{"formula": "tetragonal In1 Ir1 Pt2", "sg": "P4/mmm, no. 123", "xc": "DFT (PBEsol)", "softest optical mode frequency at q = 0 (negative if unstable) [cm⁻¹]": 100.6}
{"formula": "monoclinic ordered W0.5Mo0.5O2", "sg": "Cm, no. 8", "case": "pressurized to 1.5 GPa", "xc": "PBE+D3(BJ)", "softest optical mode frequency at q = 0 (negative if unstable) [cm⁻¹]": 191.3, "average high-frequency dielectric constant": 9.562, "isotropically averaged refractive index n(λ → ∞)": 3.092}
{"formula": "orthorhombic C1 Ge2 Si1", "sg": "Pmm2, no. 25", "case": "+1% [010] uniaxial strain", "xc": "DFT (PBE)", "softest optical mode frequency at q = 0 (negative if unstable) [cm⁻¹]": 128.8}
{"formula": "CsAu3AsCl", "sg": "P3m1", "xc": "DFT (PBE)", "softest optical mode frequency at q = 0 (negative if unstable) [cm⁻¹]": 10.74}
{"formula": "tetragonal O5 Ru1 W1", "sg": "I4mm, no. 107", "xc": "SevenNet-0 (machine-learned potential)", "softest optical mode frequency at q = 0 (negative if unstable) [cm⁻¹]": -94.40}
{"formula": "cubic Bi1 O6 Pb2 Ti1", "sg": "Fm-3m, no. 225", "xc": "SevenNet-0 (machine-learned potential)", "softest optical mode frequency at q = 0 (negative if unstable) [cm⁻¹]": -176.6}
{"formula": "wolframite-type ScTaO4", "case": "under biaxial strain of -4.5% in the (001) plane", "xc": "DFT (PBEsol)", "softest optical mode frequency at q = 0 (negative if unstable) [cm⁻¹]": 113.0}
{"formula": "tetragonal K2 La2 O10 V3", "sg": "I4/mmm, no. 139", "xc": "CHGNet 0.3.0 (machine-learned potential)", "softest optical mode frequency at q = 0 (negative if unstable) [cm⁻¹]": 30.68}
{"formula": "Hf3TiN2", "sg": "Cc", "xc": "PET-OMat-S (machine-learned potential)", "softest optical mode frequency at q = 0 (negative if unstable) [cm⁻¹]": 63.80}
{"formula": "Fe2Co2PtNi", "sg": "Amm2", "xc": "EAM (force field)", "softest optical mode frequency at q = 0 (negative if unstable) [cm⁻¹]": 68.77}
{"formula": "rhombohedral ordered Cd0.6Hg0.4S0.6Se0.4", "sg": "R3m, no. 160", "case": "under biaxial strain of -1% in the (0001) plane", "xc": "r2SCAN meta-GGA", "softest optical mode frequency at q = 0 (negative if unstable) [cm⁻¹]": 15.60}
{"formula": "Ba2ZrRuO6", "sg": "P4/mmm", "xc": "SevenNet-l3i5 (machine-learned potential)", "softest optical mode frequency at q = 0 (negative if unstable) [cm⁻¹]": 80.24}
{"formula": "rhombohedral Cd5 S1 Se6 Zn2", "sg": "R3m, no. 160", "xc": "Stillinger-Weber (force field)", "softest optical mode frequency at q = 0 (negative if unstable) [cm⁻¹]": 29.42}
{"formula": "2H graphite (C)", "case": "under biaxial strain of +0.5% in the (0001) plane", "xc": "r2SCAN+rVV10", "softest optical mode frequency at q = 0 (negative if unstable) [cm⁻¹]": 46.46}
{"formula": "orthorhombic ordered In0.8Ga0.2Sb", "sg": "Imm2, no. 44", "xc": "PET-OMAD-S (machine-learned potential)", "softest optical mode frequency at q = 0 (negative if unstable) [cm⁻¹]": 34.05}
{"formula": "tetragonal Cu2 Si2 Th1", "sg": "P4/nmm, no. 129", "xc": "PET-MAD-S 1.6 (machine-learned potential)", "softest optical mode frequency at q = 0 (negative if unstable) [cm⁻¹]": 34.75}